Simulation summary

- orthorhombic niobium(V) oxide (Nb2O5) (space group Pmmn): RPBE (remark: doubtful: it includes the strain energy of another functional's geometry) energy relative to the Pbam structure -9.40 meV/atom
- PbZrO3 (space group Pnma): r²SCAN energy relative to the Pbam structure 10.28 meV/atom